With r2SCAN, we obtain for Rh₇Ba₃Si₂ in R-3m, #166 a unscreened plasma energy of free electrons of 2.67 eV, a lowest plasmon of 11.49 eV, a plasmonic quality −ε1/ε2 at 633 nm of 0.20, a sunlight absorbed by an opaque piece of 41 %, a daylight through a 10 nm film of 30 % and a width of hyperbolic range of 0.00 eV.

With r2SCAN, we obtain for GaMg₃Ba₄ in P4/mmm, #123 a unscreened plasma energy of free electrons of 3.27 eV, a least unscreened plasma energy over polarisations of 2.63 eV, a lowest plasmon of 8.61 eV, a plasmonic quality −ε1/ε2 at 633 nm of 0.24, a sunlight absorbed by an opaque piece of 40 % and a daylight through a 10 nm film of 37 %.

With r2SCAN+rVV10, we obtain for GaLa₃I₃ in I4₁32, #214 a unscreened plasma energy of free electrons of 1.59 eV, a lowest plasmon of 9.85 eV, a sunlight absorbed by an opaque piece of 71 %, a daylight through a 10 nm film of 57 % and a mean interband ε2 from 800 to 2500 nm of 8.5.

Calculations on PdCa₂ in I4/mcm, #140 with r2SCAN yield a unscreened plasma energy of free electrons of 3.56 eV, a least unscreened plasma energy over polarisations of 3.21 eV, a lowest plasmon of 9.02 eV, a plasmonic quality −ε1/ε2 at 633 nm of 1.7, a sunlight absorbed by an opaque piece of 32 % and a daylight through a 10 nm film of 59 %.

With r2SCAN, we obtain for Mn₅Ta₄Hf in P4/mmm, #123 a unscreened plasma energy of free electrons of 4.24 eV, a least unscreened plasma energy over polarisations of 3.71 eV, a lowest plasmon of 21.97 eV, a sunlight absorbed by an opaque piece of 44 %, a daylight through a 10 nm film of 12 % and a width of hyperbolic range of 0.00 eV.

With r2SCAN, we obtain for Ga₂Ba₂Ge₂P in C2/m, #12 a unscreened plasma energy of free electrons of 2.98 eV, a least unscreened plasma energy over polarisations of 1.28 eV, a lowest plasmon of 11.97 eV, a sunlight absorbed by an opaque piece of 49 %, a daylight through a 10 nm film of 25 % and a width of hyperbolic range of 0.19 eV.

Calculations on PdNiB in P2₁/m, #11 with r2SCAN yield a unscreened plasma energy of free electrons of 5.02 eV, a least unscreened plasma energy over polarisations of 4.32 eV, a lowest plasmon of 21.15 eV, a plasmonic quality −ε1/ε2 at 633 nm of 0.08, a sunlight absorbed by an opaque piece of 40 % and a daylight through a 10 nm film of 23 %.

With r2SCAN, we obtain for GaIr in C2/m, #12 a unscreened plasma energy of free electrons of 4.79 eV, a least unscreened plasma energy over polarisations of 3.15 eV, a lowest plasmon of 21.08 eV, a plasmonic quality −ε1/ε2 at 633 nm of 0.06, a sunlight absorbed by an opaque piece of 45 % and a daylight through a 10 nm film of 26 %.

With r2SCAN, we obtain for Al₄Zn₃AuBa₂ in P-4m2, #115 a unscreened plasma energy of free electrons of 4.85 eV, a least unscreened plasma energy over polarisations of 3.83 eV, a lowest plasmon of 11.22 eV, a plasmonic quality −ε1/ε2 at 633 nm of 0.17, a sunlight absorbed by an opaque piece of 38 % and a daylight through a 10 nm film of 26 %.

Calculations on SnCuIrRh in F-43m, #216 with r2SCAN yield a unscreened plasma energy of free electrons of 5.41 eV, a lowest plasmon of 19.01 eV, a plasmonic quality −ε1/ε2 at 633 nm of 0.10, a sunlight absorbed by an opaque piece of 43 %, a daylight through a 10 nm film of 27 % and a mean interband ε2 from 800 to 2500 nm of 22.

With r2SCAN, we obtain for Ga₄La₃Ge₄ in P2/m, #10 a unscreened plasma energy of free electrons of 2.46 eV, a least unscreened plasma energy over polarisations of 1.55 eV, a lowest plasmon of 13.89 eV, a sunlight absorbed by an opaque piece of 49 %, a daylight through a 10 nm film of 20 % and a width of hyperbolic range of 0.00 eV.

Calculations on InZn₅Pd₆ in Cmmm, #65 with r2SCAN yield a unscreened plasma energy of free electrons of 7.00 eV, a least unscreened plasma energy over polarisations of 6.12 eV, a plasmonic quality −ε1/ε2 at 633 nm of 0.82, a sunlight absorbed by an opaque piece of 32 %, a daylight through a 10 nm film of 43 % and a width of hyperbolic range of 0.00 eV.